DFT results

the product complex of the gas-phase protolysis Rh(CH2CHCH2)(CO)2 + CH3SH → Rh(CH3S)(CO)2 + CH3CHCH2, singlet
functional: PBE0-D3(BJ)//ωB97X-D3(BJ)
remark: not checked against measurements
enthalpy change from the free reactants at 298 K: -61.1 kJ mol⁻¹

reactant complex of the gas-phase reaction Mo(MeCp)(CO)2(NO) + Si(NH2)4 → Mo(NHSi(NH2)3)(CO)2(NO) + MeCpH, singlet; second reactant: a molecular model of an amino group; surface modeled: silicon nitride; MeCpH: 1-methylcyclopentadiene
functional: ωB97M-V//ωB97X-D3(BJ)
remark: not checked against measurements
enthalpy change from the free reactants at 298 K: -21.2 kJ mol⁻¹